Within r2SCAN on r2SCAN+rVV10 geometries, a surface Mo atom (bonded to 10 Mo, and to 3 C of the adsorbate; level with the adsorbate-free surface's top heavy atom) beside intact adsorbed RuCp2 on bare Mo(110) (coverage 0.89 per nm²) (remark: partly dissociated, with a bond stretched by over 18%) is found to have a Bader charge on Mo in the ground state of 0.33 e and a Bader charge on core-ionised Mo, counting the hole's positive charge of -0.14 e. Within DFT-r2SCAN, the P–vacancy complex (PS–VMo) in molybdenite (MoS2) in #194 (2H polytype, at the measured lattice, charge -3, atom: Mo with 5 S at 2.36 to 2.42 Å and 1 P at 2.47 Å, 2.5 Å from the defect) is found to have a ground-state Bader charge of Mo of 1.11 e and a shift in the QTAIM atomic charge of Mo from its value in the defect-free crystal of -0.13 e.